Calculated properties

| formula | space group | case | theory | remark | result |
|---|---|---|---|---|---|
| F6LiRh | R-3 | - | r2SCAN meta-GGA | - | lowest optical phonon at the zone centre (negative if imaginary) -836.1 cm⁻¹ |
| LaTi2Ir3 | P4/mmm | - | LAK | doubtful: it includes the strain energy of another functional's geometry | formation energy -0.9 eV/atom |
| ordered CsYMg0.5Cd0.5Se3 | Amm2 | lattice parameters set to Cs2Y2MgZnSe6 values | HSE06 hybrid DFT | - | calculated band gap 3.2 eV |
| AuHf2Ta | P4/mmm | - | optPBE-vdW | - | lowest optical phonon at the zone centre (negative if imaginary) 83.30 cm⁻¹ |
| HfIr5Al4 | P4/mmm | - | vdW-DF2 | - | calculated band gap 0.0 eV |
| C3Nb5Ti | R3 | - | SevenNet-0 (machine-learned potential) | - | lowest optical phonon at the zone centre (negative if imaginary) 159.9 cm⁻¹ |
| BaSrZn2SiGa | P3m1 | on the lattice of BaSrZn2SiSn | WC | - | density of states within about 0.2 eV of the Fermi level 0.692 states/eV per atom |
| strontium hexafluorotitanate | R-3m | -2.25% equibiaxial strain in (0001), other strain components zero | HISS | - | calculated band gap 7.5 eV |